Simulation summary

Task: estimate the r2SCAN result for the point defect Pd(Co) in TiTaRuCo (Pmmm) (1 in 8).
Answer: substitution energy E_sub 0.43 eV

Q: What does r2SCAN-L give for Cu substituting for Ni in Ru2PtNiAl4 (P4/mmm) (1 in 4) (remark: doubtful: it includes the strain energy of another functional's geometry)?
A: The substitution energy E_sub is 0.70 eV.

Q: What does rVV10 give for the point defect As(Se) (site 6 of 7) in ordered Sn0.75Ge0.25S0.25Se1.75 (P3m1) (1 in 21) (remark: doubtful: it relaxed to a cell whose proportions differ from the given one's by over 8%)?
A: The substitution energy E_sub is 1.31 eV.

Task: estimate the r2SCAN result for the point defect Y(Sc) in ScInGaN3 (Cc) (1 in 6).
Answer: substitution energy E_sub 0.51 eV

Q: What does r2SCAN give for the point defect Mn(Fe) in Fe3Ga (Pm-3n) (1 in 24)?
A: The substitution energy E_sub is 0.19 eV.

Task: estimate the PET-OMat-S (machine-learned potential) result for B substituting for Ga in InGa2Al3P6 (P1) (1 in 6).
Answer: substitution energy E_sub 1.12 eV

Q: What does rMS-RPBEl give for the point defect Ni(Cr) in W3Cr (Fm-3m) (1 in 8) (remark: doubtful: it includes the strain energy of another functional's geometry)?
A: The substitution energy E_sub is 0.68 eV.

Task: estimate the LDA result for the point defect Ag(Zr) in Co2ZrSi2 (I4/mmm) (1 in 5) (remark: doubtful: it includes the strain energy of another functional's geometry).
Answer: substitution energy E_sub 3.84 eV

Q: What does optB86b-vdW give for the point defect Cs(K) in KBrF6 (R-3m) (1 in 8) (remark: doubtful: it includes the strain energy of another functional's geometry)?
A: The substitution energy E_sub is -0.05 eV.

Task: estimate the r2SCAN+D3(BJ) result for the point defect Br(Se) (site 3 of 5) in NbMo3S3Se5 (Cm) (1 in 10).
Answer: substitution energy E_sub 0.56 eV

Task: estimate the r2SCAN result for the point defect Ga(Ag) in chalcopyrite AgAlSe2 (1 in 8).
Answer: substitution energy E_sub 1.00 eV

Task: estimate the PET-MAD-S 1.6 (machine-learned potential) result for the point defect Ge(In) in TiCu9In2 (R-3m) (1 in 8).
Answer: substitution energy E_sub 0.63 eV

Task: estimate the HSE06 result for the point defect Pb(Ga) in LaGa (C2/c) (1 in 14) (remark: doubtful: it includes the strain energy of another functional's geometry).
Answer: substitution energy E_sub -0.18 eV

Q: What does r2SCAN give for the point defect Pb(Ta) (site 2 of 2) in 6R-TaS2 (R3m) (1 in 8) (remark: doubtful: it includes the strain energy of another functional's geometry)?
A: The substitution energy E_sub is 4.93 eV.

Task: estimate the r2SCAN+D3(BJ) result for Te substituting for Se in W3MoS6Se2 (Imm2) (1 in 4).
Answer: substitution energy E_sub 0.99 eV

Task: estimate the PBEsol result for the point defect Ge(C) in β-CdC2O4 (1 in 8).
Answer: substitution energy E_sub 0.88 eV